When a C atom (bonded to 3 H and N; C-N 1.44 Å; one of 2 alike) of intact adsorbed Ti(NMe2)4 on adsorbate-free β-Si3N4(0001) (at a coverage of 0.67/nm²) is calculated with r²SCAN ΔSCF on r²SCAN+rVV10 geometries (remark: its lab check passed, but had no case like this; the surface is metastable, as it has a lower form; at best metastable, as a reacted form is lower), the C 1s binding energy (referenced to the vacuum level of the adsorbate-free surface, calibrated to one measured line) is 292.60 eV.